Calculated properties

compound; space group; functional; result
WZr₅; Cm; r2SCAN meta-GGA; "field gradient Vzz (W) 6.76 ×10²¹ V/m²; field gradient's asymmetry (W) 0.64"
Al₂BiGaS₆; C2/c; r²SCAN+rVV10; "field gradient Vzz (Bi) 13.8 ×10²¹ V/m²; field gradient's asymmetry (Bi) 0.48; quadrupole coupling size (Bi) 141 MHz; highest NQR line (Bi) 23.0 MHz; field gradient Vzz (Ga) -4.02 ×10²¹ V/m²; field gradient's asymmetry (Ga) 0.27"
Zr9Nb4O3; P63/mmc; r2SCAN meta-GGA; "field gradient Vzz (O) 1.11 ×10²¹ V/m²; field gradient's asymmetry (O) 0.10; quadrupole coupling size (O) 0.688 MHz; highest NQR line (O) 0.206 MHz"
CaMgS₈Sc₄; R3m; r2SCAN meta-GGA; "field gradient Vzz (Ca) 0.37 ×10²¹ V/m²; field gradient's asymmetry (Ca) 0.00; quadrupole coupling size (Ca) 0.365 MHz; highest NQR line (Ca) 0.078 MHz; field gradient Vzz (Mg) -0.135 ×10²¹ V/m²; field gradient's asymmetry (Mg) 0.00"
RbAuPuTe3; Cmcm; r²SCAN+rVV10; "field gradient Vzz (Rb) 0.83 ×10²¹ V/m²; field gradient's asymmetry (Rb) 0.55; quadrupole coupling size (Rb) 2.68 MHz; highest NQR line (Rb) 1.40 MHz"
Fe₂O₂₄P₆TeV₃; P1; r²SCAN+U; "field gradient Vzz (Te) -7.08 ×10²¹ V/m²; field gradient's asymmetry (Te) 0.28"
CrRaS₂; P4/nmm; r²SCAN+rVV10; "field gradient Vzz (Ra) 9.89 ×10²¹ V/m²; field gradient's asymmetry (Ra) 0.00; field gradient Vzz (Cr) -4.19 ×10²¹ V/m²; field gradient's asymmetry (Cr) 0.00; quadrupole coupling size (Cr) 15.2 MHz; highest NQR line (Cr) 7.60 MHz"
Nb₂O₁₀TiU; Fddd; r2SCAN meta-GGA; "field gradient Vzz (U) 74.0 ×10²¹ V/m²; field gradient's asymmetry (U) 0.13; field gradient Vzz (Ti) -3.76 ×10²¹ V/m²; field gradient's asymmetry (Ti) 0.61; quadrupole coupling size (Ti) 22.4 MHz; highest NQR line (Ti) 4.62 MHz"